Calculated properties

DFT (PBEsol) gives CoCuSn2 (P-3m1) a formation energy of -0.07 eV/atom.

PET-OMAD-S (machine-learned potential) predicts that AlPt2La (R-3m, rhombohedral) (remark: without LO-TO splitting) has a highest zone-center phonon frequency of 309 cm-1.

HSE06 hybrid DFT predicts that Tl2SCl6 (Fm-3m) (on the lattice of Cs2SCl6) has a theoretical band gap of 3.06 eV.

r2SCAN meta-GGA gives AlCa3O (Pm-3m, cubic) (uniaxial [110] strain of -1%) a density of states within about 0.2 eV of the Fermi level of 0.635 states/eV per atom.

HSE06 hybrid DFT predicts that Sn4Mg2S5Se (Pmm2, orthorhombic) has a theoretical band gap of 0.29 eV.

r2SCAN+D3(BJ) predicts that Zn3Pt2La (P6/mmm, hexagonal) has a volume of 17.8 Å³/atom.

HSE06 hybrid DFT gives Sr2HfS4 (Pbam) (-1% uniaxial strain along [010]) a theoretical band gap of 2.39 eV.

DFT (PBEsol) gives InGa5As6 (P3m1) (remark: without LO-TO splitting) a highest zone-center phonon frequency of 270 cm-1.

r2SCAN meta-GGA gives ZnFr2F5 (P4/mmm, tetragonal) (uniaxial [110] strain of -2%) a volume of 22.5 Å³/atom.

PET-OMat-S (machine-learned potential) predicts that KSbTe2 (R3m, rhombohedral) (remark: without LO-TO splitting) has a highest zone-center phonon frequency of 150 cm-1.

optB88-vdW predicts that CuRu2Hf3 (P4/mmm, tetragonal) (remark: doubtful: it includes the strain energy of another functional's geometry) has a formation energy of -0.58 eV/atom.

PET-MAD-S 1.6 (machine-learned potential) predicts that K6Fr2Te3Se (Fmm2, orthorhombic) has a volume of 47.6 Å³/atom.

r2SCAN meta-GGA predicts that PbCdF6 (R-3, rhombohedral) (remark: doubtful: two programs disagree under PBEsol) has a density of 5.767 g/cm³ and a lattice constant a of 5.311 Å.

DFT (PBEsol) gives Al3TlInSb5 (Imm2, orthorhombic) (remark: without LO-TO splitting) a highest zone-center phonon frequency of 316 cm-1.

r2SCAN meta-GGA predicts that SrB2ZrS3O3 (P1, triclinic) has a formation energy of -2.19 eV/atom.

DFT-LDA gives Cs2YbCl4 (I4/mmm) (+0.75% biaxial strain in the (001) plane) an energy relative to the unstrained cell of 0.663 meV/atom and a mean in-plane stress, positive in tension of 0.439 GPa.

evGW@r2SCAN predicts that LiBeP (R-3m) has a theoretical band gap of 2.18 eV.

DD-RSH-CAM predicts that CdRbSbCl6 (P312, trigonal) has a theoretical band gap of 5.77 eV.

SOGGA gives NbNiCo4 (F-43m) a volume of 11.3 Å³/atom.

rVV10 predicts that MgBiSbF12 (P1) (+3% biaxial strain in the (001) plane, other dimensions held) has a theoretical band gap of 2.41 eV.

HSE06 hybrid DFT gives SnCu4SiS6 (Cm, monoclinic) a lowest optical phonon at the zone centre (negative if imaginary) of 59.68 cm⁻¹.

HSE06 hybrid DFT gives AlMoNb (Imma, orthorhombic) (remark: doubtful: it includes the strain energy of another functional's geometry) a formation energy of -0.20 eV/atom.

GFN1-xTB (tight binding) gives In4NPAs2 (P3m1, trigonal) ((10-10) biaxial strain, ε = +3%) a volume of 25.3 Å³/atom.

DFT-LDA predicts that TaLuSe4 (P2/c, monoclinic) has a theoretical band gap of 0.43 eV.

HSE06 hybrid DFT predicts that AgPdRhTi (Pmmm, orthorhombic) has a theoretical band gap of 0.00 eV.

DFT (PBEsol) gives SrYAl4 (F-43m) (-1% biaxial strain in the (110) plane) (remark: without LO-TO splitting) a highest zone-center phonon frequency of 366 cm-1.

HSE06 hybrid DFT gives MgAg5 (R32, rhombohedral) a theoretical band gap of 0.00 eV.

r2SCAN meta-GGA predicts that ScLaSe2 (R3m, rhombohedral) has a volume of 24.4 Å³/atom.

HSE06 hybrid DFT gives Nb2RuCu (Fm-3m) a volume of 15.4 Å³/atom.

r2SCAN+SOC gives orthorhombic CuSrO2 a density of states within about 0.2 eV of the Fermi level of 0.168 states/eV per atom.

DFT (PBEsol) predicts that Mg2Zr3 (R-3m, rhombohedral) has a lowest optical phonon at the zone centre (negative if imaginary) of 91.23 cm⁻¹.

PET-OMat-S (machine-learned potential) gives ScPt2Ga (P63/mmc) a shear modulus (Hill average) of 47.13 GPa, a Young's modulus (Hill average) of 127.5 GPa, an elastic constant C11 of 217.5 GPa, an elastic constant C12 of 119.5 GPa, an elastic constant C13 of 102.6 GPa and an elastic constant C33 of 218.2 GPa.